DFT results

rev-vdW-DF2 gives the dissociation of adsorbed CH3OH into adsorbed CH3 and adsorbed OH on Ir(111) bearing 1.9 acetylacetonate ligands per nm² (1.61 nm² cell, acac: acetylacetonate) (remark: this method missed its lab check on clean surfaces' barriers; the barrier may be too high, as the path starts above the reactants' lowest state; only an estimate, as no saddle converged) an intrinsic activation energy of the surface step, from the adsorbed reactant of 2.05 eV, a reverse barrier referenced to the products adsorbed separately of 2.16 eV and an ETS − E(gas-phase reactant) of 1.24 eV.

rev-vdW-DF2 gives the reaction Rh(C2H4)2(Cp)* → Rh(cyclo[CCHCHCHCH])(C2H4)2* + H* on Rh(211) precovered with 1.7 (Cp) per nm² (supercell area of 1.78 nm²) (remark: this method missed its lab check on clean surfaces' barriers; the layer rearranges into a higher form than its reference, and a lower one may exist; an adsorbate's ring lies on the surface, and has nearly left its metal; an adsorbed state may be short-lived; the search may have missed a lower arrangement of the layer) an intrinsic activation energy of the surface step, from the adsorbed reactant of 0.79 eV.